Computed values

[r2SCAN+D3(BJ)] monoclinic V2ZrHf2Se10 (space group No. 12), nanosheet, 2-layer slab: density of states within about 0.2 eV of the Fermi level = 0.290 states/eV per atom, largest spin moment on one atom = 1.466 μB
[HSE06 hybrid DFT] tetragonal Ta2Ge (space group No. 140), (101) facet, 4.0 Å thick film: density of states within about 0.2 eV of the Fermi level = 0.564 states/eV per atom
[r2SCAN meta-GGA] AgCu4Zn5 (space group P4/mmm): density of states within about 0.2 eV of the Fermi level = 0.246 states/eV per atom
[DFT-LDA] cubic AlRhIrMg (space group No. 216), (110) facet, 4.3 Å thick film: density of states within about 0.2 eV of the Fermi level = 1.118 states/eV per atom
[DFT (PBEsol)] BiPdCa, (110)-oriented slab, ~7 Å thick, outermost Ca replaced by Sr (remark: doubtful): density of states within about 0.2 eV of the Fermi level = 0.706 states/eV per atom
[r2SCAN meta-GGA] tetragonal Co2YSi2 (space group No. 139), (100) facet, 5.7 Å thick film (remark: doubtful): density of states within about 0.2 eV of the Fermi level = 0.745 states/eV per atom
[BEEF-vdW] PdAu3Sn6 (space group P21/c), (001) surface, 19.2 Å film (remark: doubtful): density of states within about 0.2 eV of the Fermi level = 0.398 states/eV per atom
[HSE06 hybrid DFT] orthorhombic IrZr (space group No. 63): density of states within about 0.2 eV of the Fermi level = 0.277 states/eV per atom